DFT results

Within DFT (r2SCAN), SrLaMgRuO6 in Pc is found to have a √⟨u_a²⟩ of O at 298 K of 0.083 Å, a b-axis RMS displacement of O at 298 K of 0.087 Å and a root mean square atomic displacement (O, ∥ c, 298 K) of 0.085 Å. Within DFT (r2SCAN), ZrTeO<sub>5</sub> in No. 15 is found to have a √⟨u_a²⟩ of O at 298 K of 0.085 Å, a b-axis RMS displacement of O at 298 K of 0.081 Å and a root mean square atomic displacement (O, ∥ c, 298 K) of 0.088 Å. Within r2SCAN+U, gadolinite (FeBe<sub>2</sub>Y<sub>2</sub>Si<sub>2</sub>O<sub>10</sub>) is found to have a √⟨u_a²⟩ of Y at 298 K of 0.065 Å, a b-axis RMS displacement of Y at 298 K of 0.064 Å, a root mean square atomic displacement (Y, ∥ c, 298 K) of 0.061 Å, a √⟨u_a²⟩ of Be at 298 K of 0.067 Å, a b-axis RMS displacement of Be at 298 K of 0.073 Å and a root mean square atomic displacement (Be, ∥ c, 298 K) of 0.069 Å. Ga<sub>2</sub>Mg<sub>2</sub>Te<sub>2</sub>S<sub>3</sub> in No. 164 was studied in r2SCAN+rVV10, where its root mean square atomic displacement (S, ∥ c, 298 K) equals 0.109 Å and its rms displacement of S perpendicular to c at 298 K equals 0.113 Å. Within DFT (r2SCAN), CoCr2Se3S in Cm is found to have a √⟨u_a²⟩ of Co at 298 K of 0.104 Å, a b-axis RMS displacement of Co at 298 K of 0.112 Å, a root mean square atomic displacement (Co, ∥ c, 298 K) of 0.096 Å, a √⟨u_a²⟩ of Cr at 298 K of 0.082 Å, a b-axis RMS displacement of Cr at 298 K of 0.075 Å and a root mean square atomic displacement (Cr, ∥ c, 298 K) of 0.078 Å. Within r2SCAN+rVV10, Cs2CaThTe4 in P2/m is found to have a √⟨u_a²⟩ of Cs at 298 K of 0.163 Å, a b-axis RMS displacement of Cs at 298 K of 0.159 Å, a root mean square atomic displacement (Cs, ∥ c, 298 K) of 0.135 Å, a √⟨u_a²⟩ of Ca at 298 K of 0.114 Å, a b-axis RMS displacement of Ca at 298 K of 0.121 Å and a root mean square atomic displacement (Ca, ∥ c, 298 K) of 0.129 Å. Within DFT (r2SCAN), BaCuO<sub>4</sub> in No. 2 is found to have a √⟨u_a²⟩ of Ba at 298 K of 0.099 Å, a b-axis RMS displacement of Ba at 298 K of 0.097 Å, a root mean square atomic displacement (Ba, ∥ c, 298 K) of 0.113 Å, a √⟨u_a²⟩ of Cu at 298 K of 0.110 Å, a b-axis RMS displacement of Cu at 298 K of 0.088 Å and a root mean square atomic displacement (Cu, ∥ c, 298 K) of 0.104 Å. gadolinium tin sulfide (Gd<sub>2</sub>SnS<sub>5</sub>) in No. 55 was studied in DFT (r2SCAN), where its √⟨u_a²⟩ of Gd at 298 K equals 0.098 Å, its b-axis RMS displacement of Gd at 298 K equals 0.081 Å, its root mean square atomic displacement (Gd, ∥ c, 298 K) equals 0.072 Å, its √⟨u_a²⟩ of Sn at 298 K equals 0.091 Å, its b-axis RMS displacement of Sn at 298 K equals 0.079 Å and its root mean square atomic displacement (Sn, ∥ c, 298 K) equals 0.073 Å. LiAlC<sub>2</sub>N<sub>4</sub> in No. 60 was studied in DFT (r2SCAN), where its √⟨u_a²⟩ of C at 298 K equals 0.068 Å, its b-axis RMS displacement of C at 298 K equals 0.083 Å, its root mean square atomic displacement (C, ∥ c, 298 K) equals 0.080 Å, its √⟨u_a²⟩ of N at 298 K equals 0.070 Å, its b-axis RMS displacement of N at 298 K equals 0.098 Å and its root mean square atomic displacement (N, ∥ c, 298 K) equals 0.094 Å. Na<sub>3</sub>B<sub>3</sub>O<sub>7</sub>H<sub>2</sub> in No. 62 was studied in DFT (r2SCAN), where its √⟨u_a²⟩ of Na at 298 K equals 0.108 Å, its b-axis RMS displacement of Na at 298 K equals 0.113 Å, its root mean square atomic displacement (Na, ∥ c, 298 K) equals 0.122 Å, its √⟨u_a²⟩ of H at 298 K equals 0.158 Å, its b-axis RMS displacement of H at 298 K equals 0.154 Å and its root mean square atomic displacement (H, ∥ c, 298 K) equals 0.127 Å. AlBa<sub>2</sub>GeP in No. 11 was studied in r2SCAN+rVV10, where its √⟨u_a²⟩ of Ge at 298 K equals 0.124 Å, its b-axis RMS displacement of Ge at 298 K equals 0.097 Å, its root mean square atomic displacement (Ge, ∥ c, 298 K) equals 0.139 Å, its √⟨u_a²⟩ of P at 298 K equals 0.109 Å, its b-axis RMS displacement of P at 298 K equals 0.112 Å and its root mean square atomic displacement (P, ∥ c, 298 K) equals 0.117 Å. Within DFT (r2SCAN), Ag2GaAlO4 in P-3m1 is found to have a root mean square atomic displacement (O, ∥ c, 298 K) of 0.068 Å and an rms displacement of O perpendicular to c at 298 K of 0.071 Å. thallium bismuth chloride (TlBi<sub>2</sub>Cl<sub>7</sub>) in No. 2 was studied in r2SCAN+rVV10, where its √⟨u_a²⟩ of Tl at 298 K equals 0.255 Å, its b-axis RMS displacement of Tl at 298 K equals 0.217 Å, its root mean square atomic displacement (Tl, ∥ c, 298 K) equals 0.225 Å, its √⟨u_a²⟩ of Bi at 298 K equals 0.147 Å, its b-axis RMS displacement of Bi at 298 K equals 0.144 Å and its root mean square atomic displacement (Bi, ∥ c, 298 K) equals 0.135 Å. strontium tin nitride (Sr<sub>2</sub>SnN<sub>2</sub>) in No. 64 was studied in DFT (r2SCAN), where its √⟨u_a²⟩ of N at 298 K equals 0.098 Å, its b-axis RMS displacement of N at 298 K equals 0.084 Å and its root mean square atomic displacement (N, ∥ c, 298 K) equals 0.093 Å. Cd<sub>3</sub>Mg<sub>2</sub>TeS<sub>4</sub> in No. 119 was studied in r2SCAN+rVV10, where its root mean square atomic displacement (S, ∥ c, 298 K) equals 0.121 Å and its rms displacement of S perpendicular to c at 298 K equals 0.111 Å. yttrium bismuth iron oxide (YBiFe<sub>2</sub>O<sub>6</sub>) in No. 146 was studied in r2SCAN+U, where its root mean square atomic displacement (Y, ∥ c, 298 K) equals 0.085 Å, its rms displacement of Y perpendicular to c at 298 K equals 0.073 Å, its root mean square atomic displacement (Bi, ∥ c, 298 K) equals 0.075 Å, its rms displacement of Bi perpendicular to c at 298 K equals 0.078 Å, its root mean square atomic displacement (Fe, ∥ c, 298 K) equals 0.073 Å and its rms displacement of Fe perpendicular to c at 298 K equals 0.067 Å.